Calculations on a vacant O site with 2 additional H near the a-SiO₂/a-InGaZnO₄ interface (model #2) (d_int = 0.5 Å (in a-InGaZnO₄, from interface #2)) with r2SCAN (remark: one site in one model; the defect moves or rebonds away from this site; a lower structure may be missing; the passivant doesn't stay bonded at the defect; a nearby site is lower; a lower state of another sort isn't counted; includes a wider rearrangement of the stack; an unsure charge correction; not checked against measurements) yield a binding energy of 2 H relative to free atoms (positive = bound), with the Fermi level at the valence band maximum of amorphous InGaZnO₄ of 7.81 eV, an E_bind(2 H) referenced to free atoms, positive for binding, at E_F = midgap of a-InGaZnO₄ of 6.30 eV and an energy released on binding 2 free H atoms, for E_F = E_CBM of amorphous InGaZnO₄ of 4.79 eV.